DFT results

Q: What does PET-OMat-S (machine-learned potential) give for CaMnFeC$_2$ (Fdd2)?
A: The transverse speed of sound in a polycrystal is 3.938 km/s and the elastic Debye temperature is 582.7 K.

Q: What does LDA give for S$_\text{Se}$ (next to 3 Cd and 1 Zn) in Cd$_3$ZnSe$_2$Te$_2$ (Pm) (1 out of 8) (remark: doubtful: it includes the strain energy of another functional's geometry)?
A: The substitution energy is -0.23 eV.